compound & space group & system & theory & remark & result \\
\hline
hexagonal CoMnGe & P6$_3$/mmc, No. 194 & uniaxially strained by -1.5% along [11$\bar{2}$0] & HSE06 & doubtful & E$_{strain}$ 1.723 meV atom⁻¹; longitudinal stress in uniaxial tension (+) or compression (−) -2.964 GPa \\
P8TeSe11 & P1 & - & HSE06+D3(BJ) & - & calculated minimum direct energy gap 2.410 eV \\
trigonal In$_9$PdNi$_5$ & P31m, No. 157 & - & r2SCAN+rVV10 & - & calculated electronic band gap 0.00 eV \\
tetragonal MgSr$_4$Se$_5$ & I4/mmm, No. 139 & with the lattice vectors of Sr$_4$MgS$_5$ & OFR2 & - & CBM effective mass 0.38 m_0 \\